Zr2HfGeSi2N8 in Cm by HSE06@PBE -> theoretical bandgap energy 1.47 eV
PtNiSi2 in Pmc21, at 15 GPa by optB86b-vdW -> theoretical bandgap energy 0.00 eV
In2TeSe in R3m by RPBE+D3 (remark: doubtful: the gap is so narrow that the bands may be crossed or inverted) -> theoretical bandgap energy 0.08 eV
Ge3Si3C in Cm, +1% [001] uniaxial strain by LDA -> theoretical bandgap energy 0.00 eV
PbSi3C4 in Cm by HSE06@PBE -> theoretical bandgap energy 2.42 eV
Ni2InSb in Immm by rSCAN -> theoretical bandgap energy 0.00 eV
BPO4 in P1, -3% biaxial strain in the (001) plane by PBEsol -> theoretical bandgap energy 5.53 eV
half-Heusler ErNiBi in F-43m by r2SCAN -> theoretical bandgap energy 0.00 eV